DFT results

Compound; Case; Method; Remark; ¹¹⁵In quadrupolar coupling constant C_Q [MHz]
a-InGaZnO4 (cooling rate 270 K/ps); In atom (bonded to 5 O at 2.06 to 2.22 Å), pristine, quenched model 8; HSE06 on r²SCAN geometries; "such values missed their lab check, which had only other elements; a learned potential made the glass"; -228